Computed values

interstitial O at the asymmetric 70° grain boundary (10 -6 -4 1)/(8 -6 -2 -9) in hcp Ru, site ranked 56 of 137 from the most stable by a learned potential, 0.99 solute atoms per nm² by RPBE (remark: not checked against measurements) → segregation energy, E_seg = E(segregated) − E(most stable site in bulk Ru) -0.92 eV